| compound | symmetry | case | functional | remark | result | lab value |
|---|---|---|---|---|---|---|
| CuS | P42/mmc | +0.8% uniaxial strain along [100] | DFT (PBEsol) | - | lattice parameter c 5.914 angstrom; density ρ 4.543 g/cc; ⟨d$_{NN}$⟩ 2.266 angstrom; minimum first-shell distance around S 2.264 angstrom; longest center-to-vertex distance in the S coordination polyhedron 2.270 angstrom | unstrained CuS (covellite, P63/mmc): density 4.67 g/cm³ |
| GeSnO$_4$ | Cmmm, No. 65 | - | DFT (PBEsol) | - | ΔE$_f$ -1.74 eV atom⁻¹ | - |
| CuZn$_2$ScSe$_4$ | I$\bar{4}$2m, No. 121 | -1% isotropic strain within the (001) plane | optB86b-vdW | - | theoretical minimum direct band gap 1.520 eV | - |
| CSi$_3$O$_8$ | Cmmm, No. 65 | - | PBE0@PBE | - | theoretical band gap E$_g$ 4.89 eV | - |
| ordered In0.5Al0.5GaO3 | No. 146 | +3% [1-100] uniaxial strain | GLLB-SC | - | conduction-band effective mass 0.28 m0 | - |
| pyrite-type SnO$_2$ | Pa$\bar{3}$, No. 205 | P = 8 GPa | DFT (PBE) | doubtful | direction-averaged hole mass m$_h$ (harmonic mean) 2.143 m0 | - |
| rutile HfO$_2$ | P4$_2$/mnm, No. 136 | -1.5% isotropic strain within the (001) plane | DFT-LDA | - | theoretical band gap E$_g$ 3.98 eV | unstrained HfO2 (phase not stated): band gap 5.8 eV (approximate) |
| Ta$_2$W$_2$Se$_5$Te$_3$ | P3m1, No. 156 | - | rev-vdW-DF2 | - | DOS near E$_F$ (about ±0.4 eV) 0.414 states/eV per atom | - |